Simulation summary

| formula | symmetry | case | method | atomic volume [A^3/atom] |
|---|---|---|---|---|
| Hf3IrAu2Al3 | P-62m, No. 189 | at 12 gigapascals | MS0 | 16.4 |
| K2PbF2I4 | I4/mmm, No. 139 | - | DFT (PBEsol) | 34.1 |
| AuS | P63/mmc, No. 194 | - | r²SCAN+D3(BJ) | 18.5 |
| Ta6SiC2 | P-6, No. 174 | - | DFT (r2SCAN) | 14.2 |
| Co7Sn | Fm-3m, No. 225 | - | DFT (PBEsol) | 11.4 |
| Ba4Pd4Li3AgZn4 | R3m, No. 160 | - | DFT (PBEsol) | 23.6 |
| Co4N | Pm-3m | +0.75% biaxial strain in the (001) plane | AM05 | 9.9 |
| TaTiCo2 | P4/mmm, No. 123 | -4.5% uniaxial strain parallel to [001] | EAM (force field) | 14.1 |